First-principles data

Within DFT (PBEsol), CdZnS2 in P3m1 (-1% uniaxial strain along [0001]) (remark: without LO-TO splitting) is found to have an ω_max(Γ) of 328 cm⁻¹. TiSiO4 in Cc was studied in hybrid DFT (HSE06), where its calculated energy band gap equals 5.55 eV. Within DFT (r2SCAN), As1 Mo1 P1 in Cmc2_1 is found to have a lattice parameter a of 3.202 Å, a lattice parameter b of 11.51 Å, a lattice parameter c of 5.155 Å, a mass density of 7.053 g/cc, a mean nearest-neighbor separation of 2.354 Å and a distance from phosphorus to the closest atom in its first coordination shell of 2.291 Å. Within PET-OMat-S (machine-learned potential), WTiCN in P2/m is found to have a bulk modulus B0 of 289 GPa.